Within DFT (r2SCAN), the point defect N_O in monoclinic zirconium dioxide (charge state -1, at the O site coordinated by 4 Zr at 2.15–2.27 Å) is found to have a Bader charge of Zr (mean over 2 atoms 2.1 Å from the defect's centre) of 2.60 e, a Bader charge of Zr (mean over 2 atoms 2.2 Å from the defect's centre) of 2.62 e, a Bader charge of O (one atom 2.6 Å from the defect's centre) of -1.30 e, a Bader charge of O (mean over 3 atoms 2.7 Å from the defect's centre) of -1.36 e, a Bader charge of O (one atom 2.8 Å from the defect's centre) of -1.36 e and a Bader charge of O (mean over 3 atoms 3.0 Å from the defect's centre) of -1.30 e.